Formula & Case & Method & Number of broken back bonds in the cell \\
\hline
initially bare monoclinic WO3(001), after adsorbing 3.7 HBr per nm² & 1.08 nm² cell & r2SCAN+rVV10 & 0 \\